amorphous SiO2 surface at a coverage of 4.1 OH per nm², surface O atom (bonded to 2 Si, and to Zr of the adsorbate; 1.2 Å below the adsorbate-free surface's top heavy atom; one of 2 alike) beside intact adsorbed Zr(NMe2)4, coverage 0.69 per nm² by r2SCAN+rVV10 (remark: one small patch, and a learned potential made the glass; the surface is metastable, as it has a lower form; at best metastable, as a reacted form is lower) => shortest bond length O-Si 1.62 Å, longest bond length O-Si 1.68 Å, bond length O-Zr (to the adsorbate) 2.51 Å
amorphous InGaZnO4 generated with a cooling rate of 270 K/ps, O atom (bonded to 1 In and 2 Ga at 1.82 to 2.12 Å), defect-free, quenched sample 2 by LAK on r2SCAN geometries (remark: such values missed their lab check; a learned potential made the glass) => quadrupole coupling C_Q of ¹⁷O 4.20 MHz